DFT results

## SrMgGa (C2/m)
DFT (r2SCAN) results
shear modulus: 19.6 GPa
Young's modulus: 48.7 GPa
Poisson ratio: 0.24
density: 3.60 g/cm³
hydrostatic bulk modulus: 29.2 GPa
universal anisotropy index: 2.1